We ran r²SCAN+rVV10 on the (112) facet of Ge1 Mg1 N2 (P$\bar{4}$m2, No. 115) and found that its ionization energy is 5.36 eV.